Calculated properties

YPt2Sn (P63/mmc), (10-10) surface, 7.8 Å film by SevenNet-l3i5 (machine-learned potential) → surface energy 1.25 J/m2
Y$_{4}$CSn$_{2}$ (I4/mmm), (1 0 0) face, thickness t = 11.8 Å by SevenNet-l3i5 (machine-learned potential) → surface energy 0.88 J/m2
BaScAuTe$_{3}$ (P2$_{1}$/m), (0 1 0) face, thickness t = 13.0 Å by HSEsol (remark: doubtful: it includes the strain energy of another functional's geometry) → surface energy 0.49 J/m2
AlHfNbO6 (P42nm), (100) surface, 7.0 Å film by rMS-RPBEl (remark: doubtful: it includes the strain energy of another functional's geometry) → surface energy 0.93 J/m2
Ga$_{2}$NP (Pmc2$_{1}$), (1 1 0) face, thickness t = 12.1 Å by r²SCAN → surface energy 0.75 J/m2
SrAg$_{5}$In (I$\bar{4}$m2), (1 0 0) face, thickness t = 10.8 Å by r²SCAN+D4 → surface energy 0.99 J/m2
InSbSe3 (Pnma), (100) surface, 5.0 Å film by r²SCAN (remark: doubtful: it includes the strain energy of another functional's geometry) → surface energy 0.20 J/m2
RhPt (R$\bar{3}$m), (10$\bar{1}$1) face, thickness t = 7.0 Å by HSE06 (remark: doubtful: it includes the strain energy of another functional's geometry) → surface energy 2.16 J/m2
ZrW$_{2}$MoN$_{2}$ (P4mm), (1 1 0) face, thickness t = 4.3 Å by rev-vdW-DF2 (remark: doubtful: it includes the strain energy of another functional's geometry) → surface energy 2.00 J/m2
TiMoGe4 (F222), (110) surface, 6.4 Å film by r²SCAN → surface energy 1.18 J/m2
Tl$_{2}$ZnF$_{4}$ (I4/mmm), (1 0 0) face, thickness t = 10.3 Å by LDA → surface energy 0.43 J/m2
NiGeO$_{3}$ (R$\bar{3}$), (0001) face, thickness t = 9.1 Å by HSE06 → surface energy 0.83 J/m2
TiAu$_{2}$Cu (P4/mmm), (1 1 0) face, thickness t = 6.3 Å by EAM (force field) → surface energy 1.21 J/m2
Pt$_{2}$Ni (I4/mmm), (0 0 1) face, thickness t = 22.0 Å by HSE06 (remark: doubtful: it includes the strain energy of another functional's geometry) → surface energy 1.73 J/m2
Na$_{2}$PtTe$_{2}$ (Cmc2$_{1}$), (0 1 0) face, thickness t = 11.4 Å by PET-OMat-S (machine-learned potential) → surface energy 0.31 J/m2
Y$_{3}$NiIn$_{2}$Ga$_{3}$ (P$\bar{6}$2m), (10$\bar{1}$0) face, thickness t = 12.3 Å by HISS (remark: doubtful: it includes the strain energy of another functional's geometry) → surface energy 1.03 J/m2